DFT results

| compound | system | functional | remark | result |
|---|---|---|---|---|
| the aqueous equilibrium [Zr(OH)5(H2O)]⁻ ⇌ [Zr(OH)6]²⁻ + H⁺ | - | ωB97M-V/SMD//B3LYP-D4 with no outer waters and a literature proton hydration energy | this method missed its lab check; the method's mean absolute error on like measurements is 4.1 log units | negative base-10 logarithm of the acid dissociation constant at 25 °C 13.0; standard molar Gibbs energy of reaction at 25 °C 74.1 kJ mol⁻¹ |
| bare Si(100) p(2x2) slab with tilted dimers | one impact of a neutral 5 eV Cl atom, normal incidence, aimed 0.1 Å from the topmost Si atom, impact parameters 0.10 Å to top-layer Si and 1.82 Å to Si lying 1.4 Å below the top, slab temperature 0 K, depth measured from the topmost host atom (negative above it) | r2SCAN molecular dynamics | one trajectory, not a mean | depth of the impinging particle after 109.2 fs of simulation time -0.78 Å; depth of the impinging particle after 148.2 fs of simulation time -0.23 Å; depth of the impinging particle after 205 fs of simulation time -0.88 Å; depth of the impinging particle after 245.8 fs of simulation time -1.59 Å; depth of the impinging particle after 269.8 fs of simulation time -1.77 Å; depth of the impinging particle after 329.8 fs of simulation time -1.88 Å |
| 2H-Se2W | selenium-site carbon | r2SCAN+rVV10 with HSE06 band edges | - | trap level Et − Ev (0/−) 0.81 eV; trap depth Ec − Et (0/−) 0.70 eV |
| MoO(NH3) adsorbed on the Mo/N-terminated (001) surface of β-Mo2N | - | rev-vdW-DF2 | - | shortest bond from adsorbate Mo to surface Mo 2.32 Å; shortest interfacial O–Mo bond, adsorbate O to surface Mo 1.99 Å; intramolecular Mo–N bond length of the adsorbed species 2.24 Å; r_max(N–H), adsorbate-internal bonds 1.03 Å; intramolecular Mo–O bond length of the adsorbed species 1.86 Å |